[r2SCAN] SnZrTe4 in Cmc21, orthorhombic, (0 4 1)-oriented surface: surface formation energy = 0.11 J m⁻²
[r2SCAN] SrZnC2O6 in R-3, rhombohedral, (0001)-oriented surface: surface formation energy = 0.66 J m⁻²
[r2SCAN] Al3Mn4Ti2 in P-3m1, trigonal, (11-20)-oriented surface: surface formation energy = 1.69 J m⁻²
[r²SCAN+rVV10] Ca5P3H in P63/mcm, hexagonal, (0001)-oriented surface (remark: may be polar): surface formation energy = 1.06 J m⁻²
[r2SCAN] CuY3 in Pnma, orthorhombic, (0 1 0)-oriented surface: surface formation energy = 1.10 J m⁻²
[r2SCAN] ordered Mg0.5Hg0.5O in R-3m, rhombohedral, (01-12)-oriented surface: surface formation energy = 0.51 J m⁻²
[r²SCAN+rVV10] α-rubidium azide, (1 0 0)-oriented surface: surface formation energy = 0.31 J m⁻²
[r2SCAN] Sn2Rh2Pr3 in Pbcm, orthorhombic, (2 1 0)-oriented surface (remark: perhaps lowered by a distortion): surface formation energy = 1.05 J m⁻²
[r²SCAN+rVV10] half-Heusler BiCoZr, (1 1 1)-oriented surface, spin polarization neglected (remark: may be polar): surface formation energy = 1.92 J m⁻²
[r2SCAN] Ta4Ni2C in Fd-3m, (110) surface, no spin: surface formation energy = 3.17 J m⁻²
[r2SCAN] Rh3Mg2Si in R-3m, rhombohedral, (02-21)-oriented surface: surface formation energy = 1.71 J m⁻²
[r2SCAN] Zn5Ni4La2 in Fmmm, orthorhombic, (1 3 1)-oriented surface, spin polarization neglected: surface formation energy = 1.20 J m⁻²